Q: What does DD-r2SCAN give for substitutional Ti on the Ga site (TiGa) in zinc-blende GaSb (net spin 1 μB at charge 0 and 2 μB at charge -1) (remark: such values missed their lab check)?
A: The Franck–Condon relaxation energy in charge state 0 after a vertical transition from charge state -1 is 0.05 eV, the HR factor, q = 0, starting at the q = -1 geometry is 3.5, the energy of the effective phonon mode at charge 0, 1D configuration coordinate for the 0/-1 transition is 14 meV, the Franck–Condon relaxation energy in charge state -1 after a vertical transition from charge state 0 is 0.05 eV, the HR factor, q = -1, starting at the q = 0 geometry is 3.4 and the energy of the effective phonon mode at charge -1, 1D configuration coordinate for the 0/-1 transition is 14 meV.

Q: What does LAK on r2SCAN geometries give for an O atom (bonded to 3 In; to 4 In without the defect; 2.36 Å from the defect) at an O vacancy holding one H (charge +1; as H on metal; the missing O was bonded to 3 In; nearest metals In at 1.9 Å, In at 2.1 Å, In at 2.3 Å, In at 3.1 Å and Ga at 3.3 Å) in In-Ga-Zn oxide (amorphous, 2:1:1 metal atomic ratio) (remark: such values missed their lab check; a learned potential made the glass)?
A: The C_Q(¹⁷O) is 5.18 MHz.

Q: What does HSE06 give for oxygen vacancy near the a-HfO2/a-Al2O3 interface (4.1 Å into the amorphous Al2O3 from interface 1, at a site bonded to 3 Al, Fermi level at the VBM of amorphous HfO2, against O2 molecules) (remark: one site in one model; not converged with the cell's size; not checked against measurements)?
A: The defect formation energy E_f for q = +1 is 2.98 eV.

Q: What does r2SCAN on HSE06 geometries give for Fe on La's site in hexagonal La2O3 (P-3m1) (charge +1, spin 3, about Cs symmetry, nucleus: O with 1 Fe at 1.90 Å and 3 La at 2.49 to 2.67 Å, 1.9 Å from the atom with the most spin, mean of 2 alike)?
A: The Voronoi spin population of the atom is 0.266 electrons.

Task: estimate the RPBE at r2SCAN's lattice result for substitutional S on the O site (SO) in m-ZrO2 (charge +2, at a 3-fold site of O, C1 symmetry).
Answer: bond length r(S–O) in the defect centre 1.725 Å

Task: estimate the RPBE on rescaled r2SCAN geometries result for oxygen trapped by the tungsten vacancy in WN (Pm-3m) (remark: not checked against measurements; the lowest interstitial has a host atom off its site, which may take a high barrier to reach; in the undisturbed crystal it would dissolve less, bind to vacancies much more strongly and perhaps move faster).
Answer: log₁₀ cv for 50% O trapping at 100 °C (cv in vacancies per host atom) -33.4, log₁₀ cv for 50% O trapping at 400 °C (cv in vacancies per host atom) -18.8 and log₁₀ cv for 50% O trapping at 800 °C (cv in vacancies per host atom) -12.0

Task: estimate the HSE06 on r2SCAN+rVV10 geometries result for magnesium-doped monoclinic ZrO2, S.G. P21/c, 3.12% cation-site doping, O-site vacancies 1.56% compensating and 1.56% uncompensated (stress-free, one quasi-random Zr31MgO62 cell) (remark: not checked against measurements).
Answer: computed Eg (counting any defect levels) 2.44 eV

Task: estimate the r2SCAN+rVV10 result for one He atom on free-standing single-layer 1H-MoS2 bearing one top-face O-for-S substitution.
Answer: zero-point vibrational energy (ZPVE) correction at the penetration transition state, referenced to the free gas 0.099 eV